Calculated properties

PBEsol+D3(BJ) run on trigonal ZnGa2SnO6 (P-3m1) finished: calculated gap between the highest occupied and lowest unoccupied levels = 0.000 eV
vdW-DF3-opt2 run on graphite (C) (P63/mmc), S substituting for C (site 1 of 2), 1 in 48 finished: calculated gap between the highest occupied and lowest unoccupied levels = 0.000 eV
N12 run on BaSbH (P1), Ge substituting for Sb (7-fold site), 1 in 12 finished: calculated gap between the highest occupied and lowest unoccupied levels = 0.000 eV
PBEsol0 run on rhombohedral Y8CGe3Te4 (R-3m) finished: calculated gap between the highest occupied and lowest unoccupied levels = 0.161 eV
r²SCAN run on rhombohedral KInH (R-3m), substitutional Na on the K site, 1 in 8 finished: calculated gap between the highest occupied and lowest unoccupied levels = 0.000 eV
DD-r²SCANH run on In3Ga2AlN6 (R3), Cd substituting for Ga (site 1 of 2), 1 in 4 finished: calculated gap between the highest occupied and lowest unoccupied levels = 0.000 eV
PBEsol run on trigonal Cd2OS (P3m1), substitutional N on the O site, 25% N finished: calculated gap between the highest occupied and lowest unoccupied levels = 0.000 eV
r²SCAN+D3(BJ) run on monoclinic In8Te2Se3S3 (Pm), neutral In antisite on the Te site (site 2 of 2), 32-atom cell finished: calculated gap between the highest occupied and lowest unoccupied levels = 0.000 eV